crystal, symmetry, system, functional, result
TaB (tantalum monoboride), Cmcm, ε_biax = +0.5% in the (001) plane, r2SCAN meta-GGA, maximum first-shell bond length around tantalum 2.579 Å; out-of-plane strain normal to (001) -0.278 %
Ta2O5 (tantalum pentoxide), C2/m, +0.8% axial strain in the [001] direction, HSE06 hybrid DFT, maximum first-shell bond length around tantalum 2.069 Å; ⟨ε⊥⟩ -0.164 %
TaVIr10 intermetallic, Imm2, ε_biax = +2.4% in the (001) plane, r2SCAN meta-GGA, maximum first-shell bond length around tantalum 2.866 Å; out-of-plane strain normal to (001) -1.781 %
C4H12Br6O4Ta2, P-1, -1.5% biaxial strain in the (001) plane, HSE06+D3, maximum first-shell bond length around tantalum 1.812 Å; out-of-plane strain normal to (001) 0.546 %
Ti3TaCo4Al4, Pmm2, -0.5% biaxial strain in the (001) plane, r2SCAN meta-GGA, maximum first-shell bond length around tantalum 2.834 Å; out-of-plane strain normal to (001) 0.569 %
TaTi2S2Se4, Cm, -0.5% biaxial strain in the (001) plane, r²SCAN+D3(BJ), maximum first-shell bond length around tantalum 2.587 Å; out-of-plane strain normal to (001) 0.240 %
Ta12RhAuSb2, Pmm2, -0.8% biaxial strain in the (001) plane, r2SCAN meta-GGA, maximum first-shell bond length around tantalum 3.243 Å; out-of-plane strain normal to (001) 0.463 %
TaLaN2O, Fmmm, -, HSE06 hybrid DFT, maximum first-shell bond length around tantalum 2.061 Å
AgTaO3 (silver tantalate), C2/m, P = 3 GPa, r2SCAN meta-GGA, maximum first-shell bond length around tantalum 2.209 Å; ΔV/V -2.821 %
TaNb2Ni2Al7 intermetallic, Cm, P = 4 GPa, r2SCAN meta-GGA, maximum first-shell bond length around tantalum 2.850 Å; ΔV/V -2.569 %
TaNb5Mo6 intermetallic, Immm, ε_biax = +1.5% in the (100) plane, r2SCAN meta-GGA, maximum first-shell bond length around tantalum 2.831 Å; out-of-plane strain normal to (100) -1.627 %
baddeleyite-type TaNO, -, P = 15 GPa, HSE06 hybrid DFT, maximum first-shell bond length around tantalum 2.132 Å; ΔV/V -4.492 %
Mo2TaS3Se3, Cm, ε_biax = +1% in the (001) plane, r²SCAN+D3(BJ), maximum first-shell bond length around tantalum 2.578 Å; out-of-plane strain normal to (001) -0.314 %
ReTa3S6Se2, Imm2, ε_biax = -1.5% in the (010) plane, r²SCAN+D3(BJ), maximum first-shell bond length around tantalum 2.563 Å; out-of-plane strain normal to (010) 0.789 %
HfTaNbWC4, Cm, -1% uniaxial strain along [001], r2SCAN meta-GGA, maximum first-shell bond length around tantalum 2.246 Å; ⟨ε⊥⟩ 0.238 %
TaW5Mo intermetallic, Fmm2, ε_biax = -3% in the (001) plane, r2SCAN meta-GGA, maximum first-shell bond length around tantalum 2.834 Å; out-of-plane strain normal to (001) 2.700 %